Simulation summary

1. rock salt AlN with In on 8.33% of the cation sites and Y on 8.33% of the cation sites, stress-free, one quasi-random Al40In4Y4N48 cell: DFT (LDA) (remark: the same calculation in r2SCAN+rVV10 missed its lab check) energy relative to the wurtzite phase 305.3 meV per formula unit
2. rock salt Al0.75Sc0.25N with Si on 4.17% of the cation sites and C on 4.17% of the anion sites, stress-free, one quasi-random Al34Sc12Si2C2N46 cell: r2SCAN+rVV10 (remark: this method missed its lab check) energy relative to the wurtzite phase 208.2 meV per formula unit
3. zinc-blende-type AlN alloyed with Mg and V at cation fractions of 25% and 12.5%, respectively, fully relaxed, single Al30Mg12V6N48 SQS: DFT (PBEsol) (remark: not checked against measurements) energy relative to the wurtzite phase 56.8 meV per formula unit
4. layered hexagonal (held flat) AlN with Zn on 25% of the cation sites and Mo on 8.33% of the cation sites, stress-free, one quasi-random Al32Zn12Mo4N48 cell: DFT (r2SCAN) (remark: not checked against measurements; an electronic state is unsure; a structure has almost no gap, so the k-mesh may be too coarse; a structure wasn't relaxed in its final electronic state) energy relative to the wurtzite phase 209.5 meV per formula unit
5. zinc-blende-type GaN alloyed with Mg and W at cation fractions of 12.5% and 4.17%, respectively, fully relaxed, single Ga40Mg6W2N48 SQS: DFT (LDA) (remark: not checked against measurements) energy relative to the wurtzite phase 14.2 meV per formula unit
6. anion-site S-doped (8.33%) layered hexagonal ZnO, constrained flat, unstrained Zn48O44S4 supercell: DFT (LDA) (remark: not checked against measurements) energy relative to the wurtzite phase 162.5 meV per formula unit
7. zinc-blende-type Al0.67Sc0.33N alloyed with Zn and Hf at cation fractions of 2.08% and 2.08%, respectively, fully relaxed, single Al30Sc16HfZnN48 SQS: HSE06 on r2SCAN+rVV10 geometries (remark: not checked against measurements) energy relative to the wurtzite phase 117.5 meV per formula unit
8. (Be, Si) co-doped layered hexagonal AlN with 4.17% Be and 4.17% Si on the cation sites, layers held flat, fully relaxed, single Al44Be2Si2N48 SQS: DFT (r2SCAN) (remark: not checked against measurements) energy relative to the wurtzite phase 249.6 meV per formula unit